Simulation summary

| Formula | Symmetry | System | Theory | Remark | Lowest zone-center optical phonon frequency (negative if imaginary) [cm^-1] |
|---|---|---|---|---|---|
| Y3Pt2Ga | #123 | - | HSE12s | - | 45.95 |
| ordered Zr0.5Ti0.5SeTe | #156 | -0.5% [11-20] uniaxial strain | r2SCAN+D3(BJ) | - | 24.32 |
| Hf2ZrVN4 | #99 | - | DFT (PBEsol) | not the ground state | 105.1 |
| WMo2 | #227 | - | SevenNet-l3i5 (machine-learned potential) | - | 88.16 |